Calculated properties

aqueous conversion of [SbCl4(H2O)]⁻ (distorted square pyramidal, singlet) to [SbCl4]⁻ (seesaw, singlet), balanced with H2O(l)
functional: PBE0-D3(BJ)/SMD//B3LYP-D4 with no outer waters
remark: not checked against measurements
standard-state Gibbs free energy change (25 °C): -10.6 kJ/mol

HfZrO4 in Cmmm, Sb on Hf's site, in the growth that favours it most, with chemical potentials relative to the elements of -0.57 eV for Sb and -7.48 eV for Hf
functional: r²SCAN with HSE06 band edges
remark: the host itself is unstable; the chemical potentials are unsure; not checked against measurements
E_f(q = +1, E_F = E_VBM): -2.79 eV
E_f(q = 0, E_F = E_VBM): 0.95 eV
E_f(q = -1, E_F = E_VBM): 3.92 eV
ΔH_f (E_F = E_VBM + E_g/2): -0.14 eV

TaFeP in Pnma, axes b < a < c
functional: r2SCAN
unit-cell parameter a: 6.081 Å
cell length b: 3.568 Å
unit-cell edge length c: 6.877 Å

bare TiN(100), (benzene)(1,3-cyclohexadiene)ruthenium adsorbed, 1.16 nm² cell
functional: r²SCAN+rVV10
remark: the adsorbed molecule has a nearly broken bond
change in the surface-normal dipole moment per cell on adsorption, positive if its positive end is on the vacuum side: -0.18 e Å
work-function shift on adsorption: 0.27 eV
zero-point energy correction to the adsorption energy: -0.04 eV
molar entropy of adsorption (harmonic) at 250 °C and 1 bar: -203 J/(mol K)

normal-density amorphous SiO2 generated by bond switching, one H2O molecule, guest in the most stable position of one cell, its centre 2.11 Å from the nearest atom of the empty glass, nearest guest–host pair H–O at 1.83 Å
functional: rev-vdW-DF2 on r²SCAN+rVV10 geometries
remark: not checked against measurements; the glass is a bond-switching model
E(host + dissolved gas) − E(host) − E(free gas): -0.49 eV

gaseous SnF2(OH)2, name: difluorodihydroxotin
functional: B2GP-PLYP-D3(BJ)//ωB97X-D3(BJ)
remark: not checked against measurements
vertical IE: 12.79 eV
first adiabatic ionization energy: 11.70 eV
vertical first electron affinity: 0.79 eV
electron affinity (adiabatic): 1.72 eV
vertical detachment energy of the anion: 3.44 eV

low-density amorphous structure of InGaZnO4 at 5.24 grams per cubic centimetre, O atom (bonded to 1 In and 2 Ga; 3.45 Å from the defect) at an O vacancy (charge +2; the missing O was bonded to 2 Ga and 1 Zn; nearest metals Zn at 2.3 Å, Ga at 2.5 Å, Ga at 2.7 Å, In at 3.3 Å and Ga at 3.8 Å)
functional: r2SCAN
remark: not checked against measurements; a learned potential made the glass; includes a lasting rearrangement of the glass; without the cell's charged background, about 0.2 eV higher per unit of positive charge; with the core hole its sign may differ
O 1s binding energy shift in the initial-state approximation, relative to the O mean in the pristine film: 0.11 eV
initial-state ΔBE(O 1s) vs. the same atom without the defect: 0.03 eV

removal of CO from gaseous Rh(CO)2(NO) to leave Rh(CO)(NO)
functional: PBE0-D3(BJ)//ωB97X-D3(BJ)
remark: not checked against measurements
D_0: 1.24 eV

gaseous AuO, name: gold monoxide
functional: ωB97M-V//ωB97X-D3(BJ)
O 2p character of the orbital vacated on vertical ionization: 84 %
Au 5d character of the orbital vacated on vertical ionization: 14 %
root-mean-square (RMS) radius of the orbital from which the electron is removed in vertical ionization: 1.2 Å

amorphous phase of In-Ga-Zn-O with 5:1:3 cation stoichiometry, Zn atom (bonded to 4 O; to 5 O without the defect; 2.21 Å from the defect) at an O vacancy holding one H (charge +1; as H on metal; the missing O was bonded to 2 In and 1 Zn; nearest metals In at 2.1 Å, In at 2.1 Å, Zn at 2.2 Å, In at 3.2 Å and Zn at 3.2 Å)
functional: r2SCAN
remark: not checked against measurements; a learned potential made the glass; without the cell's charged background, about 0.2 eV higher per unit of positive charge; with the core hole its sign may differ
Zn 1s binding energy shift in the initial-state approximation, relative to the Zn mean in the pristine film: 0.29 eV
initial-state ΔBE(Zn 1s) vs. the same atom without the defect: 0.47 eV

hafnon (hafnium orthosilicate), H_i-V_Hf complex, charge 0, spin 1/2, about C1 symmetry, nucleus: Hf with 8 O at 1.99 to 2.40 Å, 2.4 Å from the atom with the most spin
functional: PBEsol on HSE06 geometries
remark: this charge is never the stable one
Voronoi spin population of the atom: -0.007 electrons

surface reaction Me-amd(ads) + HCOOH(ads) → HMe-amd(ads) + HCOO(ads) on Ru(0001), HMe-amd: N,N'-dimethylacetamidine, Me-amd: N,N'-dimethylacetamidinate
functional: optB88-vdW//rev-vdW-DF2
remark: not checked against measurements
energy change of the surface reaction, each species adsorbed on its own: -0.71 eV